Computed values

With optPBE-vdW, we obtain for InAl4As4Sb [Cm] an electron effective mass of 0.06 m_e.
Calculations on monoclinic ordered PbGe₄Se₁.₅S₀.₅Te₃ [Cm] with r2SCAN meta-GGA yield an electron effective mass of 0.28 m_e.
Calculations on monoclinic ordered Ga₀.₅Al₀.₂₅In₀.₂₅Te₀.₃₇₅Se₀.₁₂₅S₀.₅ [Cm] with rev-vdW-DF2 yield an electron effective mass of 0.14 m_e.
Calculations on trigonal ordered NaNbSe₁.₅S₀.₅ [P3m1] with DFT (PBEsol) yield an electron effective mass of 0.52 m_e.
Calculations on a sheet of CdI2-type hafnium diselenide (1L) with r²SCAN+D3(BJ) yield an electron effective mass of 0.36 m_e.
With r2SCAN meta-GGA, we obtain for monoclinic barium lead zirconium oxide (Ba₂PbZr₃O₉) [C2] an electron effective mass of 0.66 m_e.
Calculations on ZnSnPSb [Cc] with HSE06 hybrid DFT yield an electron effective mass of 0.06 m_e.
Calculations on monoclinic sulfur [C2/c] with r²SCAN+D3(BJ) yield an electron effective mass of 0.46 m_e.
Calculations on tetragonal ordered Mg₀.₅Cd₀.₅Se [I4̄2d] with r2SCAN meta-GGA yield an electron effective mass of 0.18 m_e.
With r²SCAN+D3(BJ), we obtain for monoclinic ordered W₀.₅Mo₀.₅S₀.₅Se₁.₅ [P2/m] (remark: doubtful) an electron effective mass of 0.62 m_e.
Calculations on rhombohedral ordered Ba₃Mo₀.₅W₁.₅O₉ [R3] with DFT (PBEsol) (remark: doubtful) yield an electron effective mass of 4.34 m_e.
Calculations on a sheet of SnPS3 [R-3] (2 layers) with r²SCAN+rVV10 yield an electron effective mass of 0.72 m_e.
With DFT (PBEsol), we obtain for orthorhombic red lead [Pbam] an electron effective mass of 0.58 m_e.
Calculations on triclinic ordered YAgSTe₀.₅Se₀.₅ [P1] with DFT (PBEsol) yield an electron effective mass of 0.42 m_e.
With DFT-LDA, we obtain for LaAuO [R-3m] an electron effective mass of 0.70 m_e.
Calculations on a sheet of epsilon-indium monoselenide [P6̄m2] (1L) with r²SCAN+D3(BJ) yield an electron effective mass of 0.20 m_e.